{"compound": "HfO2 on SiO2 (both amorphous)", "system": "Si atom (bonded to 3 O at 1.65 to 1.68 Å; 1.6 Å from the defect's centre; 3.3 Å into the amorphous SiO2 from the interface) at an O vacancy (charge -1; spin moment 1 μB; 3.1 Å into the amorphous SiO2 from the interface) in a stack", "method": "PBEsol ΔSCF on HSE06 geometries", "remark": "atoms' shifts narrowly missed their lab check; one small model of the interface; the frozen core made Si's shifts 12% too large in test molecules", "initial-state component of the Si 2p CLS vs. the same atom in the defect-free cell [eV]": -1.49, "core-hole screening contribution to the Si 2p shift with respect to the same atom in the absence of the defect [eV]": -0.85}